| Compound | Space group | Functional | Remark | Formation energy [eV/atom] |
|---|---|---|---|---|
| Ga3AlSe6 | R3 | PBE | doubtful: it includes the strain energy of another functional's geometry | -0.5 |